Calculated properties

BaTe2 (I4/mcm); PBEsol, on the structure from r2SCAN+rVV10, of the electrons alone; refractive index calculated with the PBEsol functional 2.989; birefringence Δn calculated with PBEsol 0.672
Fe3 K1 O5 (R32); PBEsol, on the structure from r2SCAN+U, of the electrons alone, at long wavelengths; refractive index calculated with the PBEsol functional 3.754; birefringence Δn calculated with PBEsol 0.713
manganese hexafluorosilicate (MnSiF6) (P-31c); PBEsol, on the structure from r2SCAN+U, of the electrons alone; refractive index calculated with the PBEsol functional 1.498; birefringence Δn calculated with PBEsol 0.025
Mn7O8 (Fm-3m); PBEsol, on the structure from r2SCAN+U, of the electrons alone; refractive index calculated with the PBEsol functional 2.972; birefringence Δn calculated with PBEsol 0.000
Cl6 Gd3 N1 (P-1); PBEsol, on the structure from r2SCAN+rVV10, of the electrons alone; refractive index calculated with the PBEsol functional 2.032; birefringence Δn calculated with PBEsol 0.103
Al1 Mg2 Sc1 Se5 (P3m1); PBEsol, on the structure from r2SCAN+rVV10, of the electrons alone; refractive index calculated with the PBEsol functional 2.665; birefringence Δn calculated with PBEsol 0.187